Relaxed structures from a DFT study of interstitial B at the Lomer edge dislocation in C (Fd-3m)

They can include metastable forms and reference structures, such as a clean host or a free molecule. Learned potentials proposed many of the starting structures, and made any amorphous part.

The defect in the dipole's cell (BC560, charge -2, net moment 1 μB), relaxed in r2SCAN:
561
Lattice="12.608 -12.6352 -1.2587 12.6073 12.6352 1.2585 0 0 10.0687" pbc="T T T"
C 12.611 -11.273 -0.001
C 13.983 -10.378 -0.001
C 11.469 -10.339 -0.001
C 12.91 -7.665 -0.001
C 15.45 -7.681 -0.001
C 7.974 -7.575 -0.001
C 10.434 -7.638 -0.002
C 11.685 -6.761 -0.001
C 14.192 -6.765 -0.001
C 16.758 -6.771 -0.002
C 6.723 -6.738 -0.001
C 9.222 -6.746 -0.001
C 5.485 -4.232 -0.001
C 7.963 -4.233 -0.001
C 10.395 -4.134 -0.001
C 12.86 -4.066 0
C 15.415 -4.017 -0.002
C 18.062 -3.959 -0.025
C 20.692 -4.023 0.01
C 6.723 -3.434 -0.001
C 4.315 -3.304 -0.001
C 9.131 -3.306 -0.001
C 11.549 -3.189 0
C 14.048 -3.137 -0.001
C 19.448 -3.086 -0.018
C 22.068 -3.104 0.006
C 16.638 -3.049 -0.008
C 5.923 -0.847 -0.001
C 7.519 -0.848 -0.001
C 0.993 -0.471 0
C 3.501 -0.543 -0.001
C 9.938 -0.543 0
C 12.438 -0.463 0.001
C 14.944 -0.394 0.006
C 23.681 -0.426 -0.001
C 21.093 -0.332 -0.002
C 17.407 -0.193 0.031
B 19.366 -2.047 1.227
C 17.699 -1.137 1.239
C 12.471 -12.161 1.258
C 14.068 -9.482 1.258
C 11.56 -9.445 1.258
C 12.868 -8.562 1.258
C 15.416 -8.595 1.258
C 10.397 -8.508 1.258
C 6.724 -5.903 1.258
C 9.222 -5.898 1.258
C 11.685 -5.876 1.258
C 14.193 -5.855 1.257
C 16.763 -5.838 1.255
C 19.344 -5.846 1.258
C 5.472 -5.068 1.258
C 7.975 -5.069 1.258
C 10.433 -5.005 1.258
C 12.905 -4.964 1.258
C 15.449 -4.933 1.256
C 18.05 -4.886 1.252
C 6.722 -2.625 1.258
C 4.38 -2.438 1.258
C 9.064 -2.439 1.258
C 11.457 -2.295 1.258
C 13.958 -2.242 1.259
C 16.554 -2.153 1.255
C 22.111 -2.181 1.259
C 5.638 -1.675 1.258
C 7.806 -1.675 1.258
C 3.32 -1.432 1.258
C 10.122 -1.432 1.258
C 12.587 -1.354 1.259
C 15.108 -1.295 1.259
C 23.539 -1.314 1.259
C 20.924 -1.184 1.255
C 5.17 1.192 1.258
C 8.271 1.191 1.258
C 2.538 1.314 1.258
C 10.899 1.315 1.259
C 13.424 1.375 1.261
C 22.741 1.429 1.256
C 15.874 1.474 1.272
C 18.223 1.688 1.261
C 20.406 1.658 1.253
C 6.722 2.077 1.258
C 3.978 2.189 1.258
C 9.465 2.186 1.258
C 12.062 2.26 1.259
C 14.559 2.321 1.267
C 21.669 2.426 1.256
C 16.964 2.454 1.265
C 19.323 2.619 1.257
C 5.432 4.911 1.258
C 8.023 4.904 1.259
C 10.61 4.944 1.259
C 13.141 4.974 1.259
C 15.613 5.009 1.259
C 18.076 5.066 1.258
C 6.731 5.849 1.258
C 9.313 5.844 1.26
C 11.868 5.864 1.259
C 14.367 5.881 1.259
C 16.83 5.895 1.258
C 15.661 8.503 1.258
C 10.671 8.592 1.264
C 13.203 8.564 1.259
C 14.507 9.445 1.258
C 12.015 9.484 1.26
C 12.61 -11.273 2.516
C 13.983 -10.377 2.516
C 11.47 -10.337 2.517
C 12.91 -7.665 2.516
C 15.45 -7.68 2.516
C 7.975 -7.573 2.516
C 10.435 -7.636 2.516
C 11.685 -6.76 2.516
C 14.192 -6.765 2.516
C 16.758 -6.77 2.516
C 6.723 -6.737 2.516
C 9.222 -6.745 2.516
C 5.484 -4.232 2.517
C 7.963 -4.233 2.517
C 10.396 -4.134 2.517
C 12.862 -4.067 2.517
C 15.413 -4.021 2.516
C 18.032 -3.959 2.522
C 20.654 -3.978 2.524
C 6.723 -3.434 2.517
C 4.314 -3.304 2.517
C 9.132 -3.306 2.517
C 11.552 -3.189 2.517
C 14.055 -3.141 2.516
C 16.644 -3.071 2.513
C 22.027 -3.09 2.516
C 19.338 -3.01 2.539
C 5.923 -0.847 2.517
C 7.52 -0.848 2.517
C 0.988 -0.47 2.517
C 3.499 -0.543 2.517
C 9.941 -0.544 2.517
C 12.448 -0.466 2.517
C 14.975 -0.408 2.518
C 23.671 -0.424 2.517
C 17.565 -0.293 2.511
C 21.074 -0.312 2.51
C 5.002 0.314 2.517
C 8.44 0.313 2.517
C 2.397 0.428 2.517
C 11.042 0.429 2.517
C 13.569 0.484 2.518
C 22.562 0.546 2.52
C 16.071 0.573 2.525
C 18.509 0.85 2.514
C 20.124 0.836 2.514
C 6.723 3.002 2.517
C 4.045 3.095 2.516
C 9.4 3.09 2.517
C 11.979 3.155 2.518
C 14.475 3.209 2.52
C 16.907 3.315 2.519
C 21.739 3.296 2.515
C 19.327 3.429 2.516
C 5.412 3.978 2.516
C 8.037 3.972 2.517
C 10.641 4.033 2.518
C 13.178 4.081 2.519
C 15.645 4.143 2.519
C 18.087 4.231 2.517
C 20.569 4.225 2.516
C 16.832 6.742 2.517
C 9.316 6.77 2.525
C 11.871 6.771 2.519
C 14.37 6.763 2.517
C 15.622 7.634 2.517
C 8.05 7.71 2.525
C 10.625 7.683 2.521
C 13.154 7.669 2.518
C 14.594 10.34 2.517
C 12.093 10.383 2.518
C 13.459 11.276 2.517
C 12.47 -12.16 3.774
C 14.068 -9.482 3.775
C 11.56 -9.445 3.775
C 12.868 -8.562 3.775
C 15.415 -8.595 3.775
C 10.397 -8.508 3.775
C 6.723 -5.902 3.775
C 9.222 -5.898 3.775
C 11.685 -5.877 3.775
C 14.191 -5.857 3.775
C 16.757 -5.843 3.779
C 19.337 -5.843 3.776
C 5.471 -5.067 3.775
C 7.975 -5.069 3.775
C 10.433 -5.005 3.775
C 12.905 -4.965 3.775
C 15.446 -4.936 3.776
C 18.037 -4.894 3.778
C 6.722 -2.625 3.775
C 4.379 -2.437 3.775
C 9.065 -2.439 3.775
C 11.46 -2.296 3.775
C 13.968 -2.245 3.775
C 16.573 -2.172 3.775
C 22.092 -2.188 3.773
C 19.351 -2.088 3.786
C 5.637 -1.675 3.775
C 7.806 -1.675 3.775
C 3.319 -1.432 3.775
C 10.124 -1.433 3.775
C 12.593 -1.354 3.775
C 15.121 -1.295 3.775
C 23.53 -1.31 3.774
C 17.745 -1.17 3.777
C 20.897 -1.194 3.773
C 5.17 1.192 3.775
C 8.272 1.191 3.775
C 2.537 1.314 3.775
C 10.901 1.314 3.775
C 13.429 1.373 3.775
C 22.742 1.432 3.776
C 15.893 1.456 3.774
C 18.232 1.676 3.774
C 20.407 1.662 3.774
C 6.721 2.077 3.775
C 3.978 2.189 3.775
C 9.465 2.186 3.775
C 12.064 2.259 3.775
C 14.565 2.316 3.775
C 16.971 2.447 3.775
C 21.671 2.429 3.775
C 19.325 2.619 3.775
C 5.431 4.912 3.775
C 8.021 4.905 3.776
C 10.609 4.944 3.777
C 13.14 4.976 3.776
C 15.613 5.011 3.775
C 18.077 5.067 3.775
C 9.312 5.846 3.778
C 6.728 5.852 3.775
C 11.867 5.865 3.776
C 14.366 5.882 3.775
C 16.83 5.896 3.775
C 15.658 8.504 3.775
C 10.652 8.6 3.776
C 13.195 8.566 3.776
C 14.501 9.446 3.775
C 12 9.487 3.775
C 12.61 -11.273 5.033
C 13.983 -10.378 5.033
C 11.469 -10.339 5.033
C 12.91 -7.665 5.034
C 15.449 -7.682 5.035
C 7.974 -7.574 5.034
C 10.433 -7.638 5.034
C 11.684 -6.761 5.034
C 14.191 -6.766 5.034
C 16.756 -6.773 5.035
C 6.723 -6.738 5.034
C 9.222 -6.746 5.034
C 5.484 -4.232 5.033
C 7.963 -4.233 5.033
C 10.396 -4.134 5.033
C 12.862 -4.067 5.033
C 15.412 -4.022 5.035
C 18.028 -3.955 5.044
C 20.668 -3.984 5.031
C 6.723 -3.434 5.034
C 4.314 -3.304 5.033
C 9.132 -3.306 5.034
C 11.552 -3.189 5.033
C 14.055 -3.14 5.034
C 16.643 -3.07 5.038
C 22.034 -3.095 5.031
C 19.356 -2.989 5.05
C 5.923 -0.847 5.033
C 7.52 -0.848 5.033
C 0.988 -0.471 5.033
C 3.499 -0.544 5.033
C 9.941 -0.544 5.033
C 12.448 -0.466 5.033
C 14.972 -0.407 5.031
C 23.67 -0.426 5.033
C 17.567 -0.293 5.035
C 21.058 -0.324 5.035
C 5.002 0.314 5.033
C 8.44 0.313 5.033
C 2.397 0.428 5.033
C 11.042 0.429 5.033
C 13.568 0.485 5.032
C 22.561 0.542 5.034
C 16.064 0.577 5.026
C 20.12 0.834 5.036
C 18.507 0.852 5.036
C 6.722 3.002 5.034
C 4.045 3.095 5.034
C 9.4 3.09 5.033
C 11.98 3.154 5.033
C 14.475 3.209 5.03
C 16.907 3.315 5.03
C 21.739 3.296 5.034
C 19.327 3.429 5.034
C 5.411 3.977 5.034
C 8.036 3.972 5.033
C 10.642 4.032 5.033
C 13.179 4.08 5.031
C 15.645 4.143 5.031
C 18.087 4.232 5.033
C 20.569 4.226 5.033
C 16.831 6.742 5.033
C 9.311 6.775 5.034
C 11.869 6.772 5.033
C 14.369 6.763 5.033
C 15.621 7.634 5.033
C 8.037 7.724 5.033
C 10.619 7.686 5.033
C 13.151 7.669 5.033
C 14.591 10.339 5.033
C 12.084 10.382 5.033
C 13.455 11.277 5.033
C 12.472 -12.162 6.291
C 14.067 -9.483 6.292
C 11.559 -9.447 6.292
C 12.867 -8.563 6.292
C 15.414 -8.596 6.292
C 10.395 -8.511 6.293
C 6.723 -5.903 6.292
C 9.222 -5.898 6.292
C 11.685 -5.877 6.292
C 14.192 -5.856 6.293
C 16.76 -5.841 6.295
C 19.345 -5.848 6.291
C 5.472 -5.068 6.292
C 7.975 -5.069 6.292
C 10.433 -5.005 6.292
C 12.905 -4.965 6.292
C 15.447 -4.934 6.294
C 18.047 -4.888 6.298
C 6.722 -2.625 6.292
C 4.38 -2.438 6.292
C 9.064 -2.439 6.292
C 11.456 -2.295 6.292
C 13.956 -2.243 6.291
C 16.547 -2.158 6.295
C 22.115 -2.194 6.29
C 19.438 -2.105 6.319
C 5.638 -1.675 6.292
C 7.806 -1.675 6.292
C 3.32 -1.432 6.292
C 10.121 -1.432 6.292
C 12.586 -1.353 6.291
C 15.101 -1.29 6.292
C 23.539 -1.313 6.29
C 20.912 -1.213 6.295
C 17.649 -1.117 6.309
C 5.17 1.192 6.292
C 8.271 1.191 6.292
C 2.537 1.313 6.292
C 10.899 1.315 6.291
C 13.424 1.376 6.289
C 22.74 1.427 6.293
C 15.873 1.475 6.279
C 18.221 1.689 6.288
C 20.405 1.656 6.295
C 6.721 2.077 6.292
C 3.978 2.189 6.292
C 9.465 2.185 6.292
C 12.062 2.259 6.291
C 14.558 2.322 6.283
C 21.669 2.425 6.293
C 16.963 2.455 6.285
C 19.323 2.619 6.293
C 5.431 4.911 6.293
C 8.022 4.904 6.291
C 10.611 4.942 6.29
C 13.141 4.974 6.29
C 15.613 5.009 6.291
C 18.076 5.066 6.292
C 9.314 5.844 6.289
C 6.728 5.851 6.292
C 11.868 5.863 6.29
C 14.367 5.88 6.291
C 16.83 5.895 6.291
C 15.658 8.504 6.292
C 10.657 8.597 6.289
C 13.196 8.565 6.291
C 14.502 9.446 6.291
C 12.002 9.486 6.291
C 11.468 -10.34 7.549
C 20.706 -4.024 7.53
C 19.465 -3.067 7.532
C 22.075 -3.108 7.545
C 12.438 -0.463 7.55
C 14.942 -0.394 7.546
C 23.68 -0.428 7.55
C 17.406 -0.194 7.521
C 13.559 0.487 7.549
C 22.562 0.535 7.549
C 16.028 0.607 7.525
C 18.477 0.857 7.546
C 11.98 3.154 7.55
C 14.476 3.208 7.548
C 16.905 3.314 7.549
C 8.037 3.971 7.55
C 10.642 4.032 7.549
C 13.179 4.079 7.549
C 15.644 4.142 7.549
C 9.32 6.765 7.542
C 11.873 6.769 7.547
C 14.371 6.761 7.549
C 15.622 7.633 7.55
C 8.058 7.704 7.541
C 10.629 7.68 7.546
C 13.155 7.668 7.549
C 14.594 10.339 7.55
C 12.092 10.381 7.549
C 13.458 11.276 7.55
C 12.61 -11.274 7.55
C 13.982 -10.379 7.551
C 12.909 -7.665 7.551
C 15.449 -7.682 7.55
C 7.974 -7.575 7.55
C 10.433 -7.638 7.55
C 11.685 -6.761 7.551
C 14.191 -6.766 7.551
C 16.757 -6.773 7.551
C 6.722 -6.739 7.551
C 9.221 -6.746 7.551
C 5.484 -4.232 7.55
C 7.962 -4.233 7.55
C 10.395 -4.134 7.55
C 12.86 -4.067 7.55
C 15.414 -4.017 7.552
C 18.056 -3.955 7.561
C 6.723 -3.434 7.551
C 4.315 -3.305 7.55
C 9.131 -3.306 7.551
C 11.549 -3.188 7.551
C 14.048 -3.136 7.551
C 16.636 -3.048 7.559
C 5.923 -0.847 7.551
C 7.519 -0.848 7.551
C 0.992 -0.471 7.55
C 3.501 -0.543 7.55
C 9.938 -0.543 7.55
C 21.076 -0.344 7.555
C 5.002 0.314 7.551
C 8.439 0.313 7.551
C 2.398 0.428 7.55
C 11.039 0.429 7.55
C 20.1 0.807 7.551
C 6.723 3.001 7.55
C 4.044 3.094 7.551
C 9.4 3.089 7.55
C 21.735 3.291 7.552
C 19.325 3.427 7.551
C 5.412 3.976 7.551
C 18.085 4.231 7.55
C 20.567 4.223 7.551
C 16.832 6.741 7.55
C 12.473 -12.163 8.81
C 14.068 -9.483 8.809
C 11.559 -9.447 8.809
C 12.867 -8.563 8.809
C 15.415 -8.595 8.809
C 10.395 -8.511 8.808
C 6.723 -5.903 8.809
C 9.222 -5.898 8.809
C 11.685 -5.876 8.809
C 14.193 -5.855 8.809
C 19.348 -5.852 8.807
C 16.762 -5.843 8.806
C 5.472 -5.068 8.809
C 7.975 -5.069 8.809
C 10.433 -5.005 8.809
C 12.905 -4.964 8.809
C 15.449 -4.932 8.809
C 18.049 -4.898 8.806
C 6.722 -2.626 8.809
C 4.382 -2.438 8.809
C 9.062 -2.439 8.809
C 11.45 -2.294 8.809
C 13.936 -2.236 8.81
C 19.687 -2.229 8.799
C 22.205 -2.199 8.809
C 16.48 -2.131 8.81
C 5.638 -1.675 8.809
C 7.805 -1.676 8.809
C 3.323 -1.433 8.809
C 10.118 -1.432 8.809
C 12.577 -1.353 8.81
C 15.074 -1.289 8.81
C 21.037 -1.274 8.809
C 23.572 -1.323 8.809
C 18.87 -1.128 8.797
C 17.484 -1.008 8.81
C 5.17 1.192 8.809
C 8.271 1.191 8.809
C 2.537 1.313 8.809
C 10.898 1.315 8.809
C 13.422 1.376 8.81
C 22.739 1.426 8.808
C 15.871 1.475 8.811
C 20.391 1.644 8.809
C 18.219 1.682 8.809
C 6.722 2.077 8.809
C 3.978 2.189 8.809
C 9.465 2.185 8.809
C 12.061 2.26 8.809
C 14.558 2.32 8.81
C 21.662 2.416 8.808
C 16.962 2.452 8.809
C 19.319 2.615 8.808
C 5.432 4.91 8.809
C 8.023 4.902 8.808
C 10.611 4.942 8.808
C 13.142 4.973 8.809
C 15.613 5.009 8.809
C 18.075 5.065 8.809
C 6.732 5.847 8.808
C 9.316 5.842 8.806
C 11.869 5.863 8.808
C 14.367 5.88 8.809
C 16.829 5.895 8.809
C 15.661 8.503 8.809
C 10.676 8.589 8.803
C 13.204 8.563 8.808
C 14.507 9.445 8.809
C 12.016 9.483 8.807
C 5.002 0.314 10.068
C 8.439 0.313 10.068
C 2.398 0.428 10.068
C 11.039 0.429 10.069
C 13.56 0.486 10.071
C 22.563 0.539 10.064
C 16.031 0.605 10.095
C 20.104 0.809 10.064
C 18.475 0.859 10.072
C 6.723 3.001 10.068
C 4.045 3.094 10.068
C 9.4 3.09 10.068
C 11.979 3.155 10.069
C 14.476 3.208 10.071
C 16.905 3.314 10.07
C 21.735 3.291 10.066
C 19.325 3.427 10.067
C 5.412 3.977 10.068
C 8.037 3.971 10.068
C 10.641 4.033 10.068
C 13.179 4.08 10.069
C 15.644 4.142 10.069
C 18.085 4.23 10.068
C 20.567 4.223 10.067
C 16.832 6.741 10.068
C 9.321 6.764 10.066
C 11.874 6.77 10.068
C 14.371 6.762 10.068
C 15.623 7.633 10.068
C 8.062 7.697 10.067
C 10.63 7.681 10.068
C 13.156 7.668 10.068
C 14.601 10.339 10.068
C 12.117 10.381 10.068
C 13.468 11.274 10.068
